DFT results

According to the learned potential PET-MAD (on structures that it relaxed and DFT didn't), trigonal AsMg3Sb [P3m1] (ion: Mg, by: vacancy) has a migration barrier for Mg by vacancies, by a learned potential of 0.21 eV and a migration barrier for Mg by vacancies in all three directions, by a learned potential of 0.57 eV. At the the learned potential PET-MAD (on structures that it relaxed and DFT didn't) level, normal spinel In2MgO4 (ion: Mg, by: vacancy) shows a migration barrier for Mg by vacancies, by a learned potential of 0.52 eV and a migration barrier for Mg by vacancies in all three directions, by a learned potential of 0.52 eV.